Formula  Symmetry  Functional  Result
CaScF5  C2/c, No. 15  r2SCAN meta-GGA  calculated band gap 7.22 eV
KBiCuCl6  C2, No. 5  HSE06 hybrid DFT  max. abs. magnetic moment per Cu atom (within atomic spheres) 0.68 μB
C11H13N5NiOS4  P21, No. 4  r²SCAN+rVV10  me* along b 2.8 m₀; effective mass of electrons at an angle of 2° to the crystallographic a axis 5.5 m₀; conduction-band effective mass at 2° from the normal to the (001) plane 17 m₀
Co5Pt4  I4/mmm, No. 139  r2SCAN meta-GGA  small-sphere absorption in water over the 400–700 nm range 13 μm²/μm³; small-sphere absorption in water over the 700–1350 nm range 3.1 μm²/μm³
La3Sn5  Cmcm  r2SCAN meta-GGA  ε2 at 0.5 eV excluding the intraband (Drude) term 52; ε2 at 0.75 eV excluding the intraband (Drude) term 37; ε2 at 1 eV excluding the intraband (Drude) term 33; ε2 at 1.25 eV excluding the intraband (Drude) term 31; ε2 at 1.5 eV excluding the intraband (Drude) term 25; ε2 at 2 eV excluding the intraband (Drude) term 25
Ti2AlSn  P4/mmm, No. 123  r2SCAN meta-GGA  DOS(EF) (with SOC) 0.59 per eV per atom
Cd(SH)I  Pmn21  r²SCAN+rVV10  number of electrons in occupied 5p states per I atom 5.6; centroid of the occupied I 5p PDOS (E_VBM = 0) -1.55 eV
Pd5P  C2/m, No. 12  r2SCAN meta-GGA  plasma frequency 4.33 eV; rms band velocity at the Fermi level 4.82 ×10⁵ m/s; electrical resistivity times electron MFP 13.4 ×10⁻¹⁶ Ω m²; ħω_p,min 4.17 eV; ωp,max 4.62 eV; product of resistivity and electron mean free path along the most favourable axis 12.1 ×10⁻¹⁶ Ω m²
DyRuGa3  Pm-3m  r2SCAN meta-GGA  average Bader volume of Dy 15.8 Å3; average Bader volume of Ru 19.7 Å3; average Bader volume of Ga 17.0 Å3
RbTlSiTeSe2  C2/m  r²SCAN+rVV10  enthalpy of formation -0.72 eV/atom
β-Li3VO4  -  r²SCAN shifted to the HSE06 gap  refractive index extrapolated to infinite wavelength 1.85; electronic dielectric constant 3.42; real part of the complex refractive index at 589 nm 1.89; optical birefringence (λ → ∞) 0.004; refractive-index anisotropy at 589 nm 0.004; νd 31
Cs2MnSnO4  I-4, No. 82  r²SCAN+U  n-type DOS effective mass 0.41 m₀; conduction-band effective DOS at 300 K 6.5e+18 cm^-3; energy separation to the next conduction band of the same spin 1.35 eV; effective hole mass 5.9 m₀; density of states effective mass of holes 6.2 m₀; hole effective density of states (Nv) at 300 K 3.9e+20 cm^-3
Y2ScRu  Imm2  r2SCAN meta-GGA  reflectance at a wavelength of 450 nm 48 %; reflectance at a wavelength of 550 nm 49 %; reflectance at a wavelength of 633 nm 48 %; reflectance at a wavelength of 650 nm 49 %
Rb2LiRuBr6  C2/m, No. 12  r²SCAN+rVV10  Rb-site Vzz 1.77 ×10²¹ V/m²; EFG asymmetry (Rb) 0.28; Rb quadrupolar coupling constant CQ (absolute value) 5.71 MHz; highest nuclear quadrupole resonance frequency of rubidium 2.89 MHz; Li-site Vzz 0.017 ×10²¹ V/m²; EFG asymmetry (Li) 0.54
Ba2CaPt7B2  R-3m, No. 166  r2SCAN meta-GGA  DOS(EF) (with SOC) 0.18 per eV per atom
Y3TaB7  Cmcm, No. 63  r2SCAN meta-GGA  ε2 at 3 eV excluding the intraband (Drude) term 9.8; ε2 at 5 eV excluding the intraband (Drude) term 8.3